Simulation summary

r2SCAN+rVV10 run on triclinic C14H12CuN2O8S2 [#2] finished: B0 = 18 GPa
DFT-r2SCAN run on Y5MgAl4 [P4/mmm] finished: B0 = 61 GPa
DFT-r2SCAN run on orthorhombic Pt7Zn12 [#55] finished: B0 = 161 GPa
DFT-r2SCAN run on orthorhombic Pt2CuZn8 [#71] finished: B0 = 119 GPa
r2SCAN+rVV10 run on orthorhombic Sr2SnSe3 [#71] finished: B0 = 49 GPa
r2SCAN+rVV10 run on monoclinic Ba2PH [#14] finished: B0 = 33 GPa
DFT-r2SCAN run on monoclinic K3VO2S2 [#14] finished: B0 = 22 GPa
DFT-r2SCAN run on DyCo12B6 [R-3m] finished: B0 = 218 GPa
DFT-r2SCAN run on Ir2ZnSn2 [P-3m1] finished: B0 = 159 GPa
DFT-r2SCAN run on cubic Sr4MgTi3O12 [#229] finished: B0 = 156 GPa
DFT-r2SCAN run on rhombohedral SrPt2CuGa4 [#166] finished: B0 = 82 GPa
r2SCAN+U run on monoclinic BaCaVO(PO4)2 [#14] finished: B0 = 86 GPa
DFT-r2SCAN run on MgCuZn [Imma] finished: B0 = 92 GPa; vs expt.: MgCuZn (phase not stated): bulk modulus 58 GPa
r2SCAN+rVV10 run on C7H14AgF3O3S4Si [P21] finished: B0 = 11 GPa
DFT-r2SCAN run on hexagonal Nb3CoAl3Si2 [#189] finished: B0 = 180 GPa
DFT-r2SCAN run on Ca2Pd5Zn4 [Fmmm] finished: B0 = 88 GPa
DFT-r2SCAN run on tetragonal MnNi2Pt [#123] finished: B0 = 195 GPa
DFT-r2SCAN run on orthorhombic Gd2(CN2)NBr [#65] finished: B0 = 88 GPa
DFT-r2SCAN run on tetragonal YSc3Ga4 [#123] finished: B0 = 79 GPa
r2SCAN+rVV10 run on monoclinic La4BiSb2Se [#10] finished: B0 = 60 GPa
DFT-r2SCAN run on Sr2PdPt3Si4 [P-4m2] finished: B0 = 122 GPa
r2SCAN+U run on orthorhombic CrTa2O5N [#31] finished: B0 = 239 GPa
DFT-r2SCAN run on tetragonal ZrMnPt6 [#123] finished: B0 = 231 GPa
DFT-r2SCAN run on triclinic RhV3S6 [#2] finished: B0 = 81 GPa
DFT-r2SCAN run on Ag3CuF7 [Cm] finished: B0 = 64 GPa
DFT-r2SCAN run on hexagonal La2Mg3Zn3Ge3 [#189] finished: B0 = 72 GPa
DFT-r2SCAN run on hexagonal HoMg2Cu9 [#194] finished: B0 = 114 GPa
r2SCAN+U run on tetragonal Mg14CoFeO16 [#123] finished: B0 = 169 GPa
DFT-r2SCAN run on orthorhombic Tm(SeO3)Cl [#62] finished: B0 = 48 GPa
r2SCAN+rVV10 run on C8H4MnO4 [P2/c] finished: B0 = 22 GPa
DFT-r2SCAN run on orthorhombic EuPtSn [#62] finished: B0 = 88 GPa
DFT-r2SCAN run on tetragonal Mn2TaGa [#123] finished: B0 = 135 GPa